First-principles data

compound	space group	method	result
brackebuschite (Pb$_2$MnV$_2$O$_9$H)	-	r2SCAN+U	average spin moment per Mn atom including induced moments 4 Bohr magnetons
Zn$_2$Eu$_2$As$_3$	C2/m	r²SCAN	C$_{abs}$/V of a small sphere in water (400–700 nm) 7.2 μm²/μm³; C$_{abs}$/V of a small sphere in water (700–1350 nm) 3.8 μm²/μm³